Ba₅AuZn₄ in P4/mmm, tetragonal, -0.75% axial strain in the [100] direction by AM05 → theoretical band gap 0.00 eV
Sn2Pb2SSe3 in P3m1 by HSE06 → theoretical band gap 1.32 eV
NaAg₃HfS₄ in P-42m, tetragonal by TPSSh → theoretical band gap 1.90 eV
ZrRh₆Al in P4/mmm, tetragonal, biaxial ε_∥ = +2%, (001) plane by PBEsol → theoretical band gap 0.00 eV
MgLa₂FeSe₆ in R-3, rhombohedral by PBEsol → theoretical band gap 0.00 eV
NiCu₃ in Pmm2, orthorhombic, fixed AuCu₃ cell by HSE06 → theoretical band gap 0.00 eV; vs expt.: unstrained Cu0.75Ni0.25 (alloy, Fm-3m): band gap = 0 eV (metallic, no gap)
CeZnIn in P6₃/mmc, hexagonal, biaxial ε_∥ = +1.5%, (11-20) plane by r²SCAN (remark: doubtful: it relaxed to a cell whose proportions differ from the given one's by over 8%) → theoretical band gap 0.00 eV
W₃NbS₆Te₂ in Imm2, orthorhombic by HSE06+D3(BJ) → theoretical band gap 0.00 eV
B2 RuGa in Pm-3m, +0.75% biaxial strain in the (001) plane by GW (G₀W₀@PBEsol) → theoretical band gap 0.00 eV
BaSrHgGe in P4/nmm, tetragonal by HSE06 → theoretical band gap 0.00 eV
Y₉ZnGa₂ in Cmmm, orthorhombic by WC → theoretical band gap 0.00 eV
Pb₂TaO₄ in I4/mmm, tetragonal, fixed Ba₂TaO₄ cell by TM → theoretical band gap 0.00 eV